DFT results

* Bi2PtO4 in Cmce: r²SCAN+D4 magnetization M 0.0 μB per atom
* Hf12 P1 Ti35 in Amm2: r2SCAN meta-GGA magnetization M 0.0 μB per atom
* In14 La16 O48 Pd1 Zn1 in P-1: r²SCANh magnetization M 0.0 μB per atom
* C2 N3 Ti6 in C2/m: r2SCAN meta-GGA magnetization M 0.0 μB per atom
* Ca1 Ir2 Nb2 in I4/mmm: r2SCAN meta-GGA magnetization M 0.0 μB per atom
* NiGeSe in Pca21: r2SCAN meta-GGA magnetization M 0.0 μB per atom
* CsSc2Se3 in P-3m1: r2SCAN meta-GGA magnetization M 0.0 μB per atom
* Cs3La8Ge7Se9 in Cm: r2SCAN meta-GGA magnetization M 0.0 μB per atom